Compound  Theory  Remark  Rate constant kex(400 °C) per path for exchange with a surface atom [s⁻¹]
Ir/Au(100) (single adatom)  transition-state theory on r2SCAN+rVV10  this method missed its lab check on barriers; the adatom is metastable, as it's lower once it enters or rearranges the surface; functionals disagree on its spin; the prefactor is assumed, and may be tenfold off; only a scale, as the barrier is under 3 kT  2.9e+11